HSE06 predicts that V_P near the interface of Al2O3 with the In-terminated (001) face of InP (8.0 Å into the InP from interface 1, the upper cation-terminated (001) face of InP against Al2O3, at a site bonded to 4 In) (remark: one site in one model; this method missed its lab check) has a trap energy ET − EV for the +1/-1 transition, with respect to the InP valence band of 1.05 eV, a depth of the (+1/-1) level below the InP conduction band minimum of 0.27 eV, a +1/-1 trap level above the valence band edge of amorphous Al2O3 of 2.84 eV and an Ec − E(+1/-1), amorphous Al2O3 of 2.60 eV.